Simulation summary

Task: estimate the LAK + Landauer transport result for Sc at the Σ3 (111)[1-10] symmetric tilt grain boundary (coherent twin) in fcc Cu (substituting for Cu, 3.01 solute atoms per nm²) (remark: the same calculation in r2SCAN missed its lab check on pure metals' clean boundaries; the solute hardly binds there; the solute's site lies off the boundary plane; may not be converged).
Answer: solute contribution to the specific grain boundary resistance 0.259 fΩ m², resistance-area product 0.285 fΩ m², average probability of electron reflection 24.1 % and areal Landauer conductance 0.8458 ×10¹⁵ S/m²

Task: estimate the r2SCAN + Landauer transport result for S at the Σ3 (111)[1-10] symmetric tilt grain boundary in bcc W (interstitial, 5.75 solute atoms per nm²) (remark: this method missed its lab check on pure metals' clean boundaries; the solute changed the boundary's structure; the functionals differ widely on the added resistance; may not be converged).
Answer: solute contribution to the specific grain boundary resistance 0.31 fΩ m², resistance-area product 1.78 fΩ m², average probability of electron reflection 60.0 % and areal Landauer conductance 0.3376 ×10¹⁵ S/m²

Task: estimate the r2SCAN + Landauer transport result for Ni solute at the (11-23)[1-100] STGB in hcp Ru (dopant on Ru site, 3.63 dopant atoms/nm²) (remark: this method missed its lab check on pure metals' clean boundaries; the solute changed the boundary's structure; may not be converged).
Answer: solute contribution to the specific grain boundary resistance -0.030 fΩ m², resistance-area product 0.620 fΩ m², average probability of electron reflection 51.9 % and areal Landauer conductance 0.8377 ×10¹⁵ S/m²

Task: estimate the LAK + Landauer transport result for zinc on the Ni sublattice at the Σ3 (111)[1-10] symmetric tilt grain boundary in NiAl with the CsCl structure (3.52 solutes per nm² of boundary) (remark: the same calculation in r2SCAN missed its lab check on pure metals' clean boundaries; may not be converged).
Answer: solute contribution to the specific grain boundary resistance 0.105 fΩ m², resistance-area product 0.823 fΩ m², average probability of electron reflection 47.1 % and areal Landauer conductance 0.5717 ×10¹⁵ S/m²

Task: estimate the LAK + Landauer transport result for ruthenium substituting for Cu at the (211) twin boundary in θ-CuAl<sub>2</sub> (2.71 solutes per nm² of boundary) (remark: the same calculation in r2SCAN missed its lab check on pure metals' clean boundaries; may include another fault beside the boundary; may not be converged).
Answer: solute contribution to the specific grain boundary resistance 0.192 fΩ m², resistance-area product 1.14 fΩ m², average probability of electron reflection 51.5 % and areal Landauer conductance 0.4521 ×10¹⁵ S/m²

Task: estimate the PBEsol + Landauer transport result for Al_Co at the Σ9 (221)[1-10] STGB in fluorite-type CoSi<sub>2</sub> (0.79 solutes per nm² of boundary) (remark: the same calculation in r2SCAN missed its lab check on pure metals' clean boundaries; may not be converged).
Answer: solute contribution to the specific grain boundary resistance -0.16 fΩ m², resistance-area product 1.73 fΩ m², average probability of electron reflection 58.7 % and areal Landauer conductance 0.3388 ×10¹⁵ S/m²

Task: estimate the PBEsol + Landauer transport result for Co-for-Sc substitution at the Σ11 (113)[1-10] STGB of L1₂-ordered Al<sub>3</sub>Sc (1.81 solutes per nm² of boundary) (remark: the same calculation in r2SCAN missed its lab check on pure metals' clean boundaries; the functionals differ widely on the added resistance; what a magnetic solute adds depends strongly on the functional; the functionals differ on the solute's moment; may not be converged; its magnetic state is unsure).
Answer: solute contribution to the specific grain boundary resistance 0.1 fΩ m², resistance-area product 1.81 fΩ m², average probability of electron reflection 51.1 % and areal Landauer conductance 0.2816 ×10¹⁵ S/m²

Q: What does r2SCAN + Landauer transport give for Sn substituting for Ru at the Σ3 (111)[1-10] symmetric tilt grain boundary in CsCl-type RuAl (1.62 solute atoms per nm²) (remark: this method missed its lab check on pure metals' clean boundaries; the solute hardly binds there; the solute's site lies off the boundary plane; may not be converged)?
A: The solute contribution to the specific grain boundary resistance is 0.23 fΩ m², the resistance-area product is 1.74 fΩ m², the average probability of electron reflection is 70.7 % and the areal Landauer conductance is 0.4069 ×10¹⁵ S/m².